First-principles data

According to r2SCAN with semicore states, a Zn atom (bonded to 4 O at 1.94 to 2.02 Å) in amorphous In-Zn-O with In:Zn = 1:5 (sample 2, generated by quenching, no defect introduced) (remark: such values missed their lab check; a learned potential made the glass) has a nuclear quadrupole coupling constant C_Q of ⁶⁷Zn of 15.9 MHz.
According to LAK on r2SCAN geometries, a Zn atom (bonded to 5 O at 1.95 to 2.31 Å) in InGaZnO$_4$ (amorphous, low density, 5.53 g/cm³) (sample 2, generated by quenching, no defect introduced) (remark: such values missed their lab check; a learned potential made the glass) has a nuclear quadrupole coupling constant C_Q of ⁶⁷Zn of -23.1 MHz.
At the r2SCAN with semicore states level, a Zn atom (bonded to 4 O at 1.97 to 2.09 Å) in amorphous 1:1:4 indium-gallium-zinc oxide (sample 1, generated by quenching, no defect introduced) (remark: such values missed their lab check; a learned potential made the glass; the sign means little, as η is near 1) shows a nuclear quadrupole coupling constant C_Q of ⁶⁷Zn of -11.6 MHz.
According to HSE06 on r2SCAN geometries, a Zn atom (bonded to 4 O at 1.92 to 2.00 Å) in amorphous In-Ga-Zn oxide (In:Ga:Zn = 3:1:1) (defect-free, quenched sample 1) (remark: such values missed their lab check; a learned potential made the glass; the sign means little, as η is near 1) has a nuclear quadrupole coupling constant C_Q of ⁶⁷Zn of 10.1 MHz.
According to DFT-r2SCAN, a Zn atom (bonded to 5 O; 2.63 Å from the defect) at interstitial H (charge -1; as H on metal; nearest metals Zn at 1.6 Å, Zn at 1.8 Å, In at 2.2 Å, Zn at 2.6 Å and Zn at 3.4 Å) in amorphous In-Zn-O with In:Zn = 1:3 (remark: such values missed their lab check; a learned potential made the glass; usually not the lowest form at this charge; includes a lasting rearrangement of the glass) has a nuclear quadrupole coupling constant C_Q of ⁶⁷Zn of 18.8 MHz and an electric-field-gradient (EFG) asymmetry η of 0.42.
According to LAK on r2SCAN geometries, a Zn atom (bonded to 3 O; 2.74 Å from the defect) at an O vacancy (charge 0; the missing O was bonded to 4 Zn; nearest metals Zn at 1.6 Å, Zn at 1.7 Å, Zn at 1.8 Å, Zn at 1.9 Å and Zn at 2.7 Å) in amorphous In-Ga-Zn oxide (In:Ga:Zn = 1:3:6) (remark: such values missed their lab check; a learned potential made the glass) has a nuclear quadrupole coupling constant C_Q of ⁶⁷Zn of 46.3 MHz.
At the HSE06 on r2SCAN geometries level, a Zn atom (with a share of the trapped electrons; neighbours O at 1.88, 2.03 and 2.26 Å; nearest metal Zn at 2.45 Å; 1.56 Å from the defect) at an O vacancy (charge 0; the missing O was bonded to 1 In and 3 Zn; nearest metals Zn at 1.5 Å, Zn at 1.6 Å, In at 2.0 Å, Zn at 3.1 Å and Ga at 3.6 Å) in amorphous 2:1:2 indium-gallium-zinc oxide (remark: such values missed their lab check; a learned potential made the glass; the sign means little, as η is near 1) shows a nuclear quadrupole coupling constant C_Q of ⁶⁷Zn of -29.2 MHz and an electric-field-gradient (EFG) asymmetry η of 0.89.
According to HSE06 on r2SCAN geometries, a Zn atom (bonded to 4 O at 1.89 to 2.00 Å) in amorphous 1:2:1 indium-gallium-zinc oxide (sample 2, generated by quenching, no defect introduced) (remark: such values missed their lab check; a learned potential made the glass; the sign means little, as η is near 1) has a nuclear quadrupole coupling constant C_Q of ⁶⁷Zn of -12.4 MHz.